DFT results

r2SCAN+rVV10 gives polar orthorhombic (Pca21) ZrO2 with La on 9.38% of the cation sites and V on 9.38% of the cation sites (stress-free, one quasi-random Zr26La3V3O64 cell) (remark: the polar phase is strongly distorted) an average dynamical charge of La, Born (transverse) of 4.36 e, an average dynamical charge of Zr, Born (transverse) of 5.43 e, an average dynamical charge of V, Born (transverse) of 5.30 e and an average dynamical charge of O, Born (transverse) of -2.66 e. r²SCAN gives a pair made of interstitial N and substitutional Ti on the Si site in 4H-silicon carbide in P63mc, no. 186 (most stable geometry for each charge state) (remark: not checked against measurements) a lowest eigenvalue of the elastic dipole tensor in charge state -1, with the Fermi level at the VBM (positive for lattice expansion) of 11.4 eV, a median eigenvalue of P_ij for q = -1 and E_F = E_v (positive = lattice expansion) of 18.4 eV and a P_1 in the -1 charge state for E_F = E_v (elastic dipole principal values ordered P_1 ≥ P_2 ≥ P_3, positive for dilatation of the crystal) of 41.7 eV. r2SCAN ΔSCF on HSE06 geometries predicts that a Ga atom (bonded to 3 N at 1.90 to 1.92 Å and 1 F at 1.98 Å; bonded to the added F; 1.2 Å into the Al0.25Ga0.75N from the interface at the Ga face (0001) of Al0.25Ga0.75N) at an O vacancy with added F (charge +1; 0.8 Å into the amorphous Al2O3 from the interface at the Ga face (0001) of Al0.25Ga0.75N) in a stack of Al2O3-covered Al0.25Ga0.75N(0001) (remark: atoms' shifts narrowly missed their lab check; one small model of the interface; the glass has partly ordered) has a XPS binding-energy shift of Ga 2p from the same atom's defect-free value of 1.07 eV. r²SCAN predicts that a Zn atom (bonded to 4 O; 2.58 Å from the defect) at interstitial H (charge +1; as a hydroxyl; nearest metals Zn at 2.4 Å, Zn at 2.4 Å, Zn at 2.5 Å, Zn at 2.6 Å and Zn at 2.8 Å) in non-crystalline Ga-Zn oxide of metal composition Ga:Zn = 1:5 (remark: such values missed their lab check; a learned potential made the glass; includes a lasting rearrangement of the glass) has a ⁶⁷Zn quadrupole coupling constant (C_Q) of -16.7 MHz and a quadrupolar asymmetry parameter η_Q of 0.72. r2SCAN+rVV10 gives cluster of 2 Fe atoms on Cu(100) (most stable configuration found, no reaction with the surface) (remark: this method missed its lab check) an energy per atom to break the cluster up completely into isolated adatoms on the surface of 0.31 eV, a reaction energy for cluster(N) → cluster(N−1) + isolated adatom, all adsorbed of 0.62 eV, an energy per atom above the bulk-metal reference of 1.40 eV and a cohesive energy per atom of the adsorbed cluster, including its bonding to the surface, vs. free atoms (positive = bound) of 3.48 eV. r2SCAN on r2SCAN+rVV10 geometries predicts that a Cl atom (bonded to 3 Rh of the surface; one of 2 alike) of the adsorbed product of the step WCl4* → WCl3* + Cl* (earlier: WCl5 dissociates at its bond to Cl) on clean (111) surface of rhodium (coverage = 1.01/nm2) (remark: the product may have lower forms) has a Bader atomic charge q(Cl) in the electronic ground state of -0.40 e, a Bader charge on core-ionised Cl, counting the hole's positive charge of 0.00 e and a gain in QTAIM electron population of the adsorbate due to the core hole (exaggerates the charge transfer) of 0.68. r²SCAN predicts that substitutional Ge on the Mo site in trimolybdenum silicide (Mo3Si) in Pm-3n, no. 223 (remark: not checked against measurements) has a Ge impurity formation energy, referenced to bulk Ge and bulk Mo of 2.21 eV. rev-vdW-DF2 predicts that the reaction Ni(iPr-amd)2* → Ni(CH3CH(CH2)NC(CH3)NCH(CH3)CH3)(iPr-amd)* + H* on Al/Ni-terminated NiAl(110) precovered with 8.5 H per nm² (1.64 nm² cell, iPr-amd: N,N'-diisopropylacetamidinate) (remark: the barrier may be too low, as DFT didn't follow the whole path) has an imaginary frequency of the transition state (magnitude, rigid slab) of 999 cm^-1, a net Bader charge of the adsorbate at the transition state of -1.41 e and a zero-point energy correction to the forward activation energy of -0.18 eV.